Simulation summary

1. RuBiFe2O6 (R3): HSE06 (remark: doubtful) magnetic moment 0.10 Bohr magnetons per atom
2. Ag3Co2CuSn2 (P-4m2, No. 115): PBEsol magnetic moment 0.18 Bohr magnetons per atom